Simulation summary

SrBa2Si6O12N2 in P-3, #147
functional: r2SCAN
5p orbital population per Ba atom (occupied states): 5.9
occupied Ba 5p band centre relative to the VBM: -10.35 eV
3p orbital population per Si atom (occupied states): 1.0
occupied Si 3p band centre relative to the VBM: -4.59 eV
2p orbital population per O atom (occupied states): 5.2
occupied O 2p band centre relative to the VBM: -2.58 eV

Ac3YRb4O8 in R-3m, #166
functional: r2SCAN
5f orbital population per Ac atom (occupied states): 0.5
occupied Ac 5f band centre relative to the VBM: -1.15 eV
2p orbital population per O atom (occupied states): 4.9
occupied O 2p band centre relative to the VBM: -1.19 eV

Al2AgTe3I in Cm, #8
functional: r2SCAN+rVV10
4d orbital population per Ag atom (occupied states): 9.9
occupied Ag 4d band centre relative to the VBM: -3.84 eV
3p orbital population per Al atom (occupied states): 1.8
5s orbital population per Te atom (occupied states): 1.7
occupied Te 5s band centre relative to the VBM: -11.45 eV
5p orbital population per Te atom (occupied states): 4.5

Al2ScCa in P4/mmm, #123
functional: r2SCAN
3d orbital population per Sc atom (occupied states): 1.9
centre of gravity of the occupied Sc 3d states with respect to the Fermi energy: -1.78 eV
3p orbital population per Al atom (occupied states): 2.6
centre of gravity of the occupied Al 3p states with respect to the Fermi energy: -2.13 eV

CoCaTeO5 in C2/c, #15
functional: r2SCAN+U
2p orbital population per O atom (occupied states): 5.2
occupied O 2p band centre relative to the VBM: -3.36 eV

PaY2Rb3Te6 in C2/m, #12
functional: r2SCAN+rVV10
4p orbital population per Rb atom (occupied states): 6.0
centre of gravity of the occupied Rb 4p states with respect to the Fermi energy: -12.89 eV
4d orbital population per Y atom (occupied states): 1.8
6d orbital population per Pa atom (occupied states): 2.3
5f orbital population per Pa atom (occupied states): 2.0
centre of gravity of the occupied Pa 5f states with respect to the Fermi energy: -0.80 eV

Na4Ga3Si3O12Cl in P-43n
functional: r2SCAN
2p orbital population per O atom (occupied states): 5.1
occupied O 2p band centre relative to the VBM: -1.91 eV
3p orbital population per Cl atom (occupied states): 5.8
occupied Cl 3p band centre relative to the VBM: -0.55 eV

Zr5LiP6 in C2/m, #12
functional: r2SCAN
4d orbital population per Zr atom (occupied states): 3.0
3p orbital population per P atom (occupied states): 3.9
centre of gravity of the occupied P 3p states with respect to the Fermi energy: -3.53 eV

NH6VP2O6 in Cmc21, #36
functional: r2SCAN+U+rVV10
3p orbital population per P atom (occupied states): 1.5
occupied P 3p band centre relative to the VBM: -6.82 eV
2p orbital population per O atom (occupied states): 5.0
occupied O 2p band centre relative to the VBM: -4.33 eV

CoRh2Pt6 in C2/m
functional: r2SCAN
3d orbital population per Co atom (occupied states): 7.6
centre of gravity of the occupied Co 3d states with respect to the Fermi energy: -2.78 eV
4d orbital population per Rh atom (occupied states): 8.2
centre of gravity of the occupied Rh 4d states with respect to the Fermi energy: -2.79 eV
5d orbital population per Pt atom (occupied states): 8.9
centre of gravity of the occupied Pt 5d states with respect to the Fermi energy: -3.63 eV

vacancy-ordered double perovskite PdCs2I6
functional: r2SCAN+rVV10
5p orbital population per Cs atom (occupied states): 6.0
centre of gravity of the occupied Cs 5p states with respect to the Fermi energy: -7.43 eV
4d orbital population per Pd atom (occupied states): 8.9
centre of gravity of the occupied Pd 4d states with respect to the Fermi energy: -3.65 eV
5p orbital population per I atom (occupied states): 5.3
centre of gravity of the occupied I 5p states with respect to the Fermi energy: -1.65 eV

Mn2Zr2Si2C in C2/m, #12
functional: r2SCAN
2p orbital population per C atom (occupied states): 3.3
centre of gravity of the occupied C 2p states with respect to the Fermi energy: -4.10 eV

Cr2MnIrN in Pmm2
functional: r2SCAN
3d orbital population per Cr atom (occupied states): 4.8
centre of gravity of the occupied Cr 3d states with respect to the Fermi energy: -2.21 eV
3d orbital population per Mn atom (occupied states): 5.5
centre of gravity of the occupied Mn 3d states with respect to the Fermi energy: -2.88 eV
5d orbital population per Ir atom (occupied states): 8.2
centre of gravity of the occupied Ir 5d states with respect to the Fermi energy: -2.48 eV

NpHgCs2Cl6 in Pmmn, #59
functional: r2SCAN+rVV10
5p orbital population per Cs atom (occupied states): 6.0
occupied Cs 5p band centre relative to the VBM: -7.49 eV
5d orbital population per Hg atom (occupied states): 10
occupied Hg 5d band centre relative to the VBM: -4.04 eV
6d orbital population per Np atom (occupied states): 2.2
5f orbital population per Np atom (occupied states): 3.9

C10H16N4O5 in C2/c, #15
functional: r2SCAN+rVV10
2p orbital population per N atom (occupied states): 3.6
occupied N 2p band centre relative to the VBM: -6.17 eV

PdNi2Nb in Pmmn, #59
functional: r2SCAN
4d orbital population per Nb atom (occupied states): 4.3
centre of gravity of the occupied Nb 4d states with respect to the Fermi energy: -3.09 eV
3d orbital population per Ni atom (occupied states): 8.8
centre of gravity of the occupied Ni 3d states with respect to the Fermi energy: -2.01 eV
4d orbital population per Pd atom (occupied states): 9.2
centre of gravity of the occupied Pd 4d states with respect to the Fermi energy: -4.07 eV

C18H16 in P21/c, #14
functional: r2SCAN+rVV10
2p orbital population per C atom (occupied states): 3.1
occupied C 2p band centre relative to the VBM: -5.68 eV
1s orbital population per H atom (occupied states): 0.7
occupied H 1s band centre relative to the VBM: -6.30 eV

UCI in C2/m
functional: r2SCAN+rVV10
6d orbital population per U atom (occupied states): 2.4
5f orbital population per U atom (occupied states): 2.9
centre of gravity of the occupied U 5f states with respect to the Fermi energy: -0.80 eV
2p orbital population per C atom (occupied states): 2.9
5p orbital population per I atom (occupied states): 5.1
centre of gravity of the occupied I 5p states with respect to the Fermi energy: -3.73 eV

Ac2H2SeS in P-3m1
functional: r2SCAN
6d orbital population per Ac atom (occupied states): 1.8
5f orbital population per Ac atom (occupied states): 0.4
occupied Ac 5f band centre relative to the VBM: -1.42 eV
1s orbital population per H atom (occupied states): 1.1
occupied H 1s band centre relative to the VBM: -1.30 eV
4p orbital population per Se atom (occupied states): 4.5

La4SiBiN in Cmcm
functional: r2SCAN+rVV10
5d orbital population per La atom (occupied states): 1.9
centre of gravity of the occupied La 5d states with respect to the Fermi energy: -2.18 eV
4f orbital population per La atom (occupied states): 0.2
centre of gravity of the occupied La 4f states with respect to the Fermi energy: -2.03 eV
3p orbital population per Si atom (occupied states): 3.1
centre of gravity of the occupied Si 3p states with respect to the Fermi energy: -1.59 eV

GdTeCl in P4/nmm, #129
functional: r2SCAN+rVV10
5d orbital population per Gd atom (occupied states): 1.8
4f orbital population per Gd atom (occupied states): 7.1
occupied Gd 4f band centre relative to the VBM: -5.62 eV
5s orbital population per Te atom (occupied states): 1.7
occupied Te 5s band centre relative to the VBM: -10.44 eV
5p orbital population per Te atom (occupied states): 4.5

HgNa5S3 in C2/c, #15
functional: r2SCAN
5d orbital population per Hg atom (occupied states): 10
centre of gravity of the occupied Hg 5d states with respect to the Fermi energy: -7.11 eV
3p orbital population per S atom (occupied states): 5.3
centre of gravity of the occupied S 3p states with respect to the Fermi energy: -2.73 eV

Ag3Sb4F24 in I-43d
functional: r2SCAN
2p orbital population per F atom (occupied states): 5.6
centre of gravity of the occupied F 2p states with respect to the Fermi energy: -3.74 eV

CuPt4W in C2/m, #12
functional: r2SCAN
5d orbital population per W atom (occupied states): 4.8
centre of gravity of the occupied W 5d states with respect to the Fermi energy: -3.84 eV
5d orbital population per Pt atom (occupied states): 8.9
centre of gravity of the occupied Pt 5d states with respect to the Fermi energy: -3.77 eV
3d orbital population per Cu atom (occupied states): 9.7
centre of gravity of the occupied Cu 3d states with respect to the Fermi energy: -2.81 eV